Calculated properties

* AuBS2 (I-42d, #122), with the lattice vectors of AgBS2: PBEsol hole effective mass mh* harmonically averaged over directions 0.693 mₑ
* potassium trisulfide (K2S3) (Cmc21, #36): PBEsol hole effective mass mh* harmonically averaged over directions 2.148 mₑ
* cubic perovskite lead metastannate: PBEsol (remark: doubtful) hole effective mass mh* harmonically averaged over directions 1.479 mₑ
* Tl2ClBr (P4mm, #99), with the lattice vectors of Cs2ClBr: LDA hole effective mass mh* harmonically averaged over directions 0.524 mₑ
* SbNiO3 (R3): PBE+U hole effective mass mh* harmonically averaged over directions 2.008 mₑ, maximum spin magnetic moment on a single atom 1.789 Bohr magnetons
* ZnMgGe2O6 (R3, #146): mBJ hole effective mass mh* harmonically averaged over directions 2.333 mₑ
* GeZnO2 (R-3m, #166): r2SCAN+rVV10 hole effective mass mh* harmonically averaged over directions 0.662 mₑ
* monoclinic hafnium oxide, (001) plane strained biaxially by +2.4%: PBEsol (remark: doubtful) hole effective mass mh* harmonically averaged over directions 2.505 mₑ
* rock-salt rubidium hydride (Fm-3m, #225), (001) plane strained biaxially by -1%: LDA hole effective mass mh* harmonically averaged over directions 0.745 mₑ, E(ε) − E(0) 0.696 meV atom⁻¹, direction-averaged in-plane stress σip (positive for tension) -0.419 GPa
* WHfLi2O6 (P4/m, #83): r2SCAN (remark: doubtful) hole effective mass mh* harmonically averaged over directions 1.807 mₑ
* Sc2AsPO8 (I-4m2, #119), (001) plane strained biaxially by -1.5%: mBJ hole effective mass mh* harmonically averaged over directions 3.402 mₑ
* InScO3 (R32, #155): RPBE (remark: doubtful) hole effective mass mh* harmonically averaged over directions 1.549 mₑ